Simulation summary

Ti₂InB₂ in Cmmm; DFT-r2SCAN; resistivity times mean free path along worst axis: 21.4 ×10⁻¹⁶ Ω m²
MnAlO₄ in I4₁md; r2SCAN+U; resistivity times mean free path along worst axis: 76.0 ×10⁻¹⁶ Ω m²; spin polarisation of current: 100 %
La3Pd4Sn7 in C2/m; DFT-r2SCAN; resistivity times mean free path along worst axis: 27.9 ×10⁻¹⁶ Ω m²
Pd₆PtZn₂ in P4₂/mnm; DFT-r2SCAN; resistivity times mean free path along worst axis: 19.8 ×10⁻¹⁶ Ω m²; spin polarisation of current: 25 %
Sc6Sb2P in P-62m; DFT-r2SCAN; resistivity times mean free path along worst axis: 56.1 ×10⁻¹⁶ Ω m²; spin polarisation of current: 42 %
MgHfIrPt in I-4m2; DFT-r2SCAN; resistivity times mean free path along worst axis: 80.5 ×10⁻¹⁶ Ω m²
Ca₂Si in P6₃/mmc; DFT-r2SCAN; resistivity times mean free path along worst axis: 180 ×10⁻¹⁶ Ω m²
Mg₄NiRh₅ in P4/mmm; DFT-r2SCAN; resistivity times mean free path along worst axis: 17.1 ×10⁻¹⁶ Ω m²; spin polarisation of current: 18 %
Y₂Ni₂Pt in Immm; DFT-r2SCAN; resistivity times mean free path along worst axis: 15.2 ×10⁻¹⁶ Ω m²
La₂Ni₄GeSi₃ in P-4m2; DFT-r2SCAN; resistivity times mean free path along worst axis: 24.0 ×10⁻¹⁶ Ω m²
La₃Mg₇Ag₂ in R-3m; DFT-r2SCAN; resistivity times mean free path along worst axis: 18.6 ×10⁻¹⁶ Ω m²
Mg₂IrAu in I4/mmm; DFT-r2SCAN; resistivity times mean free path along worst axis: 14.7 ×10⁻¹⁶ Ω m²